crystal & theory & lattice constant a [Å] & observed \\
\hline
cubic Laves phase GdRh$_2$ & r2SCAN0 & 7.488 & a = 7.514 Å (MgCu2 type, Gd-rich sample) \\